* one HCl molecule on a defect-free, unsupported hexagonal SiO2 bilayer membrane, in the van der Waals well: r²SCAN+rVV10 centre-of-mass height above the mid-plane of the sheet 4.63 Å, angle between the line from the molecule's Cl to its H and the normal that points away from the sheet 133 degrees, q_Bader(molecule) -0.01 e, minimum molecule–sheet distance d(H_mol–O_sheet) 2.19 Å, Cl-H bond length in the molecule 1.281 Å, largest shift in position of a sheet atom 0.08 Å
* one H2 molecule on free-standing pristine monolayer h-BN, in the van der Waals well: r²SCAN+rVV10 centre-of-mass height above the mid-plane of the sheet 3.03 Å, acute angle between the molecule's axis and the sheet's normal 89 degrees, q_Bader(molecule) 0.00 e, minimum molecule–sheet distance d(H_mol–B_sheet) 3.26 Å, minimum molecule–sheet distance d(H_mol–N_sheet) 3.18 Å, H-H bond length in the molecule 0.742 Å
* single H2O molecule on suspended graphene with a one-ring hexavacancy whose 6 edge carbons are substituted by nitrogen, translocation transition state: r²SCAN+rVV10 centre-of-mass height above the mid-plane of the sheet 0.02 Å, lateral COM distance from the defect centre 0.01 Å, acute angle between the line from the molecule's O to the mean of its H and the sheet's normal 89 degrees, q_Bader(molecule) -0.03 e, minimum molecule–sheet distance d(H_mol–N_sheet) 1.93 Å, longest O-H bond length in the molecule 0.968 Å